Computed values

initially bare Ge(100), with buckled dimers (p(2×2)), then modified (added O: 3.1 per nm²), recoil ejection of O from the surface, kick along the outward normal to the O atom, which has 2 O-Ge bonds to the surface and lies 0.13 Å below the highest atom, 1.28 nm² cell at 0 K, one trajectory after a recoil of 7.963 eV | r2SCAN molecular dynamics | net potential-energy increase ΔEp after 5.55 fs 0.52 eV | net potential-energy increase ΔEp after 11.51 fs 2.22 eV | net potential-energy increase ΔEp after 17.35 fs 4.08 eV | net potential-energy increase ΔEp after 26.32 fs 5.50 eV | net potential-energy increase ΔEp after 37.54 fs 6.09 eV | net potential-energy increase ΔEp after 50.85 fs 6.51 eV
bare TiN(100), one impact of a neutral 50 eV Ar atom, incident at 55° from the normal, on a line that passes 1.89 Å from N at the top and 1.72 Å from Ti 0.2 Å below the top, slab at 0 K, depths below the host's highest atom, negative above it | r2SCAN molecular dynamics (remark: one trajectory, not a mean) | net potential-energy increase ΔEp after 146.4 fs 11.40 eV | net potential-energy increase ΔEp after 228.9 fs 11.34 eV
fluorinated monoclinic HfO2(001), with 7.6 bridging F per nm², then modified (added HF: 0.9 per nm²), recoil ejection of H from the surface, single trajectory, H bonded to 1 surface O atom and 0.04 Å lower than the highest atom, given 5.681 eV of kinetic energy along the outward normal, 1.06 nm² supercell, T = 0 K | r2SCAN molecular dynamics | net potential-energy increase ΔEp after 1.79 fs 2.46 eV | net potential-energy increase ΔEp after 4.52 fs 4.56 eV | net potential-energy increase ΔEp after 9.25 fs 5.24 eV | net potential-energy increase ΔEp after 16.17 fs 5.42 eV
AlN(0001), with three F for every four top Al atoms, recoil ejection of AlF2 from the surface, kick along the outward normal to the group AlF2 as a whole with ligands that it shared with its neighbours, which has 3 Al-N and 2 F-Al bonds to the surface and whose Al lies 1.69 Å below the highest atom, 1.00 nm² cell at 0 K, one trajectory after a recoil of 18.94 eV | r2SCAN molecular dynamics | net potential-energy increase ΔEp after 7.31 fs 2.56 eV | net potential-energy increase ΔEp after 15.2 fs 6.00 eV | net potential-energy increase ΔEp after 23.63 fs 7.76 eV | net potential-energy increase ΔEp after 35.3 fs 9.89 eV | net potential-energy increase ΔEp after 47.17 fs 9.71 eV | net potential-energy increase ΔEp after 60.28 fs 12.59 eV
amorphous SiO2 bearing F, in a rearranged configuration, one impact of a neutral 25 eV H atom, perpendicular impact on a slab at 0 K, lateral offsets of 0.56 Å from F lying 1.4 Å below the uppermost host atom and 0.92 Å from Si lying 2.3 Å below it, depth negative above that atom | r2SCAN molecular dynamics (remark: one trajectory, not a mean; a learned potential made the glass) | net potential-energy increase ΔEp after 6.2 fs 4.52 eV | net potential-energy increase ΔEp after 7.2 fs 3.31 eV | net potential-energy increase ΔEp after 19.7 fs 8.83 eV | net potential-energy increase ΔEp after 26.8 fs 20.24 eV | net potential-energy increase ΔEp after 33 fs 6.86 eV | net potential-energy increase ΔEp after 50.6 fs 6.02 eV
β-Si3N4(0001) with 6.0 NH2 and 6.0 NH per nm², after 4.0 exchanges per nm² of NH2 for Cl, one impact of a neutral 25 eV Ar atom, incident along the normal, on a line that passes 1.45 Å from Cl 0.3 Å above the top and 1.65 Å from H 0.8 Å below the top, slab at 0 K, depths below the host's highest atom, negative above it | r2SCAN molecular dynamics (remark: one trajectory, not a mean) | net potential-energy increase ΔEp after 41.4 fs 9.28 eV | net potential-energy increase ΔEp after 44.1 fs 10.48 eV | net potential-energy increase ΔEp after 96 fs 14.94 eV | net potential-energy increase ΔEp after 159.1 fs 10.79 eV | net potential-energy increase ΔEp after 202.6 fs 9.89 eV | net potential-energy increase ΔEp after 262.6 fs 8.01 eV
dimerized Si(100) (2×1) with a single Cl chemisorbed on every dimer atom, one impact of a neutral 50 eV Ar atom, incident at 30° from the normal, on a line that passes 1.19 Å from Cl 1.9 Å above the top and 1.03 Å from Si 1.2 Å below the top, slab at 0 K, depths below the host's highest atom, negative above it | r2SCAN molecular dynamics (remark: one trajectory, not a mean) | net potential-energy increase ΔEp after 23.1 fs 9.16 eV | net potential-energy increase ΔEp after 28.3 fs 5.23 eV | net potential-energy increase ΔEp after 60.5 fs 16.50 eV | net potential-energy increase ΔEp after 132.5 fs 32.19 eV | net potential-energy increase ΔEp after 211.2 fs 28.19 eV | net potential-energy increase ΔEp after 298 fs 24.25 eV
bare Si0.5Ge0.5(100), with buckled dimers (p(2×2)), one impact of a neutral 50 eV Ar atom, incident along the normal, aimed at a point 0.1 Å from the highest Si atom, on a line that passes 0.10 Å from Si 0.9 Å below the top and 1.97 Å from Ge 3.1 Å below the top, slab at 0 K, depths below the host's highest atom, negative above it | r2SCAN molecular dynamics (remark: one trajectory, not a mean) | net potential-energy increase ΔEp after 0.8 fs -0.02 eV | net potential-energy increase ΔEp after 5 fs 0.08 eV | net potential-energy increase ΔEp after 9.2 fs 0.63 eV | net potential-energy increase ΔEp after 13.4 fs 2.86 eV | net potential-energy increase ΔEp after 17.9 fs 16.16 eV | net potential-energy increase ΔEp after 20.1 fs 23.42 eV
clean Mo(110), one impact of a neutral 50 eV Ar atom, incidence angle 75° from the surface normal, impact parameters 1.83 and 1.43 Å to two top-layer Mo atoms, slab at 0 K, depth measured from the topmost host atom, positive inward | r2SCAN molecular dynamics (remark: one trajectory, not a mean) | net potential-energy increase ΔEp after 26 fs 0.01 eV | net potential-energy increase ΔEp after 30.2 fs 0.10 eV | net potential-energy increase ΔEp after 63.9 fs 2.34 eV | net potential-energy increase ΔEp after 76.9 fs 3.68 eV | net potential-energy increase ΔEp after 89.9 fs 1.92 eV | net potential-energy increase ΔEp after 119.9 fs 0.90 eV